First-principles data

PBE run on HfZrO4 (HZO) (No. 14) finished: energy relative to the Pban structure = -11.93 meV/atom